Calculated properties

orthorhombic ScRuGa (Imma), (011) face, terminated by half a plane of Sc, with Ru beneath and, on the other side, terminated by half a plane of Sc, with RuGa₂ beneath by DFT-r2SCAN → mean specific surface energy 1.97 J m⁻², mean direction-averaged surface stress (tensile positive) 1.9 N/m
ZnInGaO4 (R3m), Ag on In's site by r2SCAN with HSE06 band edges → number of unpaired electrons (q = +2) 0.00, number of unpaired electrons (q = +1) 1, number of unpaired electrons (q = 0) 2, number of unpaired electrons (q = -1) 1, number of unpaired electrons (q = -2) 0.00
monoclinic CaP₇ (P2₁/c), (10-1) face, Ca-terminated, with 2 P beneath, from the bulk band edges by DFT-HSE06 → E_vac − E_VBM 4.7 eV
monoclinic KVOBr₄ (C2) by r2SCAN+rVV10 → exfoliation energy (E_exf) 14.9 meV/Å^2, layer exfoliation energy (ΔE_exf) 64 meV/atom, depth of the monolayer valence band maximum below the vacuum level 7.10 eV, electron affinity (EA) of a single layer 6.22 eV
FeRuO4 (P21/c), (11-1) surface, ending in 0.25 O (out of O) over O, from the bulk band edges by DFT-HSE06 → conduction band minimum below the vacuum level 6.2 eV
monoclinic Ba₃Ca₂Si₂N₆ (C2/c), (110) face, N-terminated, with Ba beneath, from the bulk band edges by DFT-HSE06 → conduction band minimum below the vacuum level -0.1 eV
monoclinic TiNbO₄ (Cm), (11-1) face, O-terminated, with 2 O beneath and, on the other side, terminated by 3 O, with Nb beneath by DFT-r2SCAN → mean specific surface energy 0.95 J m⁻², mean direction-averaged surface stress (tensile positive) -0.6 N/m
Sc2(SeO3)2(SeO4) (P21/c) by DFT-r2SCAN → ΔE_hull 0.0 meV/atom, E_coh 4.78 eV per atom, density 3.66 g/cm^3
IrAs1.5P1.5 (Im-3), random alloy by DFT-r2SCAN → atomic volume 18 Å3/atom
monoclinic ZnMoO₄ (zinc molybdate) (P2/c), neutral molybdenum vacancy, Mo-rich regime by DFT-r2SCAN → total magnetic moment change ΔM 0.0 Bohr magnetons
orthorhombic CsSmSiS₄ (P2₁2₁2₁), fluorine-for-sulfur substitution, site at 0.05 0.51 0.09, multiplicity 4, Wyckoff letter a by r2SCAN+rVV10 with HSE06 band edges (remark: 4f levels left out) → charge-state transition level (+1/-1) referenced to the VBM 2.84 eV, charge-state transition level (+1/-1) under the CBM 0.98 eV
rhombohedral SrCu₂Si (R-3m), (10-14) face, Cu-terminated, with SrSi beneath by DFT-r2SCAN → electron work function 3.2 eV
eta2-CuAl (C2/m), Ge at infinite dilution by DFT-r2SCAN (remark: it replaces Al; with a chemical potential of -0.26 eV for the replaced atom) → solution energy relative to the elemental solute 0.65 eV
monoclinic Cr₅S₈ (C2/m), (001) face, terminated by 2 S, with 3 Cr beneath by DFT-r2SCAN → electron work function 5.6 eV
monoclinic Li₂CuO₂ (lithium cuprate) (C2/m), (100) face, Li-terminated, with O beneath, from the bulk band edges by DFT-HSE06 → E_vac − E_VBM 5.3 eV
rhombohedral CdAlAsSe (R3m), fluorine-for-selenium substitution, at the chemical potential limit most favorable to the defect by r2SCAN+rVV10 with HSE06 band edges → formation energy at the VBM for charge state +1 0.39 eV, formation energy at the VBM for charge state 0 1.72 eV, formation energy at the VBM for charge state -1 2.75 eV, formation energy at the VBM for charge state -2 5.57 eV
orthorhombic CdBe₂Se₃ (Fdd2), iron-for-cadmium substitution by r2SCAN with HSE06 band edges → charge-state transition level (+1/0) referenced to the VBM 0.71 eV, charge-state transition level (+1/0) under the CBM 2.63 eV, charge-state transition level (0/-1) referenced to the VBM 2.52 eV, charge-state transition level (0/-1) under the CBM 0.83 eV
BeAs2 (C2/c), Te on As's site, site 8f at 0.24 0.31 0.25 by DFT-HSE06 → charge-state transition level (+1/0) referenced to the VBM 0.98 eV, charge-state transition level (+1/0) under the CBM 0.03 eV
Cu₂ZnSiSe₁.₅S₂.₅ (Pmn2₁), random substitutional alloy by DFT-HSE06 → calculated VBM–CBM gap 2.3 eV
orthorhombic AgNb₃O₈ (Ibam), cobalt-for-niobium substitution, crystallographic position 8j, x/a = 0.24, y/b = 0.23, z/c = 0 by r2SCAN with HSE06 band edges (remark: further charges may be stable) → charge-state transition level (0/-1) referenced to the VBM 0.85 eV, charge-state transition level (0/-1) under the CBM 2.19 eV, charge-state transition level (-1/-2) referenced to the VBM 1.18 eV, charge-state transition level (-1/-2) under the CBM 1.86 eV, charge-state transition level (-2/-3) referenced to the VBM 1.94 eV, charge-state transition level (-2/-3) under the CBM 1.10 eV
monoclinic Be₂Ge₂AsP₃ (C2), antisite beryllium on the germanium sublattice, at the chemical potential limit most favorable to the defect by r2SCAN with HSE06 band edges (remark: further charges may be stable) → E_form (E_F at midgap) 0.68 eV
Ba3Nb2O2(PO4)4 (P-1), O vacancy, site 2i at 0.05 0.19 0.22 by r2SCAN with HSE06 band edges (remark: further charges may be stable) → number of unpaired electrons (q = +2) 0.00, number of unpaired electrons (q = +1) 1, number of unpaired electrons (q = 0) 0.00, number of unpaired electrons (q = -1) 1
monoclinic HfV₂O₆ (C2/m) by r2SCAN+U → total magnetic moment per atom 0.0 Bohr magnetons per atom
cubic Cs (cesium) (Fm-3m), (110) face, terminated by half a plane of Cs, with Cs beneath by DFT-r2SCAN → outward displacement of the outermost Cs atoms relative to the slab centre -0.20 Å
C36 HfZn₂, (10-10) face, terminated by half a plane of Zn, with Hf₂Zn₃ beneath by DFT-r2SCAN → surface energy per unit area 1.8 J m⁻²
hexagonal KZnSb (P6₃/mmc) by r2SCAN+rVV10 → ΔE_hull 0.0 meV/atom, E_coh 2.30 eV per atom, density 4.12 g/cm^3, formation enthalpy with spin-orbit coupling -0.499 eV per atom
4H-silicon carbide, diffusion of the B_Si-V_Si complex, 2- charge state, unpaired electrons: 3 by RPA+ on HSE06's orbitals (remark: The program warned of lost_moment; this method missed its lab check) → migration barrier in the (0 0 1) plane 3.44 eV
cubic In₃AlP₄ (P-43m), tin-for-indium substitution by DFT-HSE06 → charge-state transition level (+1/0) referenced to the VBM 1.99 eV, charge-state transition level (+1/0) under the CBM 0.02 eV
rhombohedral Cu₃NbSeS₃ (R3m), (10-11) face, terminated by half a plane of Cu, with Se beneath, from the bulk band edges by DFT-HSE06 → conduction band minimum below the vacuum level 2.7 eV
monoclinic Sr₂Ge₃O₈ (C2/m), carbon-for-oxygen substitution, site multiplicity 4, Wyckoff letter i, coordinates 0.09, 0, 0.4 by r2SCAN with HSE06 band edges → charge-state transition level (+4/+2) referenced to the VBM 2.65 eV, charge-state transition level (+4/+2) under the CBM 2.02 eV, charge-state transition level (+2/+1) referenced to the VBM 2.70 eV, charge-state transition level (+2/+1) under the CBM 1.96 eV, charge-state transition level (-1/-2) referenced to the VBM 3.90 eV, charge-state transition level (-1/-2) under the CBM 0.77 eV
monoclinic RhSi₃P₃ (P2₁), (100) face, terminated by half a plane of Si, with Si₂P beneath by DFT-r2SCAN → electron work function 5.1 eV
defect chalcopyrite zinc thiogallate, (100) face, terminated by half a plane of S, with ZnGa₂ beneath, from the bulk band edges by DFT-r2SCAN → E_vac − E_VBM 7.4 eV